First-principles data

Q: What does PBEsol give for TiZr$_2$NbSi$_4$ (Pmm2, No. 25)?
A: The D(E) averaged from about 0.2 eV below to about 0.2 eV above E$_F$ is 0.568 states/eV per atom.

Q: What does PBEsol give for RhO2 (P42/mnm)?
A: The D(E) averaged from about 0.2 eV below to about 0.2 eV above E$_F$ is 0.593 states/eV per atom, the Drude ħω_p (rms average over x, y and z) is 3.747 eV, the ω$_p$ (basal plane) is 3.903 eV, the unscreened plasma frequency along c is 3.413 eV, the bulk resistivity × MFP, directional mean is 11.03 10⁻¹⁶ Ω m² and the ab-plane ρ × λ is 10.69 10⁻¹⁶ Ω m².

Q: What does r2SCAN give for RuMoCN (P3m1)?
A: The D(E) averaged from about 0.2 eV below to about 0.2 eV above E$_F$ is 0.512 states/eV per atom.

Q: What does optB88-vdW give for Nb$_2$AsP (Imm2, No. 44) (under uniaxial strain of -1.5% in the [010] direction) (remark: doubtful)?
A: The D(E) averaged from about 0.2 eV below to about 0.2 eV above E$_F$ is 0.209 states/eV per atom.

Task: estimate the PBEsol result for Ta$_3$NiC$_4$ (Immm, No. 71).
Answer: D(E) averaged from about 0.2 eV below to about 0.2 eV above E$_F$ 0.399 states/eV per atom

Task: estimate the r2SCAN result for HfIn$_3$N$_4$ (Pm$\bar{3}$m, No. 221).
Answer: D(E) averaged from about 0.2 eV below to about 0.2 eV above E$_F$ 0.269 states/eV per atom

Task: estimate the PBEsol result for SrCaFeNbO6 (F-43m).
Answer: D(E) averaged from about 0.2 eV below to about 0.2 eV above E$_F$ 0.368 states/eV per atom, spin polarization near E$_F$ -99.98 % and maximum spin magnetic moment on a single atom 0.924 μB

Task: estimate the PBE result for Pd$_4$GeSi$_3$ (Pm, No. 6) (at the lattice parameters of Ni$_4$GeSi$_3$).
Answer: D(E) averaged from about 0.2 eV below to about 0.2 eV above E$_F$ 0.183 states/eV per atom

Task: estimate the PBEsol result for AuCoAs (P$\bar{6}$2m, No. 189) (at 2.5 GPa).
Answer: D(E) averaged from about 0.2 eV below to about 0.2 eV above E$_F$ 0.964 states/eV per atom, spin polarization near E$_F$ -56.80 % and maximum spin magnetic moment on a single atom 0.856 μB

Task: estimate the LDA result for PtRuNi2Si4 (Pm).
Answer: D(E) averaged from about 0.2 eV below to about 0.2 eV above E$_F$ 0.334 states/eV per atom

Q: What does PBEsol give for In2GaSbAs4 (I-4) (on the lattice of In2GaAlAs4)?
A: The D(E) averaged from about 0.2 eV below to about 0.2 eV above E$_F$ is 0.338 states/eV per atom.

Task: estimate the LAK result for YNi$_2$P$_2$ (I4/mmm, No. 139).
Answer: D(E) averaged from about 0.2 eV below to about 0.2 eV above E$_F$ 0.301 states/eV per atom

Q: What does PBEsol give for NaCl-type TmP (remark: not the ground state)?
A: The D(E) averaged from about 0.2 eV below to about 0.2 eV above E$_F$ is 4.438 states/eV per atom, the average electron speed at the Fermi level is 0.800 10⁵ m/s, the spin polarization near E$_F$ is -89.21 % and the maximum spin magnetic moment on a single atom is 1.543 μB.

Q: What does PW91 give for Pb2CGe (P-4m2)?
A: The D(E) averaged from about 0.2 eV below to about 0.2 eV above E$_F$ is 0.348 states/eV per atom and the average electron speed at the Fermi level is 4.205 10⁵ m/s.

Q: What does PBE give for Ni7Pt (Fm-3m)?
A: The D(E) averaged from about 0.2 eV below to about 0.2 eV above E$_F$ is 1.622 states/eV per atom, the spin polarization near E$_F$ is -78.70 % and the maximum spin magnetic moment on a single atom is 0.800 μB.

Q: What does PBE give for C15b HfNi$_5$?
A: The D(E) averaged from about 0.2 eV below to about 0.2 eV above E$_F$ is 1.133 states/eV per atom.

Q: What does PBE give for Cd$_4$NiSe$_5$ (R3m, No. 160) (at 2 GPa)?
A: The D(E) averaged from about 0.2 eV below to about 0.2 eV above E$_F$ is 0.242 states/eV per atom, the spin polarization near E$_F$ is 4.31 % and the maximum spin magnetic moment on a single atom is 0.615 μB.

Task: estimate the LDA result for RuCuGa$_4$ (Pmmm, No. 47) (biaxially strained by +0.75% in the (001) plane).
Answer: D(E) averaged from about 0.2 eV below to about 0.2 eV above E$_F$ 0.356 states/eV per atom, strain energy 0.884 meV atom⁻¹ and mean in-plane stress (negative in compression) 1.358 GPa

Q: What does LDA give for WReS$_2$Te$_2$ (P$\bar{6}$m2, No. 187)?
A: The D(E) averaged from about 0.2 eV below to about 0.2 eV above E$_F$ is 0.330 states/eV per atom.

Q: What does optB88-vdW give for NbP (P$\bar{6}$m2, No. 187) (biaxially strained by -1.5% in the (10$\bar{1}$0) plane)?
A: The D(E) averaged from about 0.2 eV below to about 0.2 eV above E$_F$ is 0.354 states/eV per atom, the average electron speed at the Fermi level is 3.108 10⁵ m/s, the strain energy is 7.705 meV atom⁻¹ and the mean in-plane stress (negative in compression) is -5.038 GPa.

Q: What does PBEsol give for Ti$_2$Ta$_2$Ru$_5$Ni (P4mm, No. 99) (under uniaxial strain of -1.2% in the [100] direction)?
A: The D(E) averaged from about 0.2 eV below to about 0.2 eV above E$_F$ is 0.715 states/eV per atom, the spin polarization near E$_F$ is -16.37 %, the maximum spin magnetic moment on a single atom is 0.343 μB, the strain energy is 1.735 meV atom⁻¹ and the applied uniaxial stress (σ > 0 for tension) is -3.135 GPa.

Q: What does r2SCAN give for ZrTi$_2$Hf$_2$N$_5$ (R3m, No. 160)?
A: The D(E) averaged from about 0.2 eV below to about 0.2 eV above E$_F$ is 0.343 states/eV per atom.

Q: What does SCAN give for TiBi$_2$FeO$_6$ (C2/m, No. 12)?
A: The D(E) averaged from about 0.2 eV below to about 0.2 eV above E$_F$ is 0.346 states/eV per atom and the spin polarization near E$_F$ is -47.91 %.

Q: What does rSCAN give for In$_2$PSb (R3m, No. 160)?
A: The D(E) averaged from about 0.2 eV below to about 0.2 eV above E$_F$ is 0.025 states/eV per atom.